| crystal | space group | case | functional | wavenumber of the lowest-lying optical phonon at the Brillouin zone centre (negative if imaginary) [1/cm] |
|---|---|---|---|---|
| lead oxide (PbO) | - | two-dimensional crystal, isotropic in-plane strain of -0.5% | MACE-MPA-0 (machine-learned potential) | 74.00 |
| rock-salt BrLi | #225 | sheared by +3.6% between the [001] and [110] axes | PET-OMat-S (machine-learned potential) | 138.6 |
| CGePb$_{2}$ | #115 | - | PBEsol | 40.62 |
| C$_{4}$MoSi$_{3}$ | #156 | - | GFN1-xTB (tight binding) | 87.24 |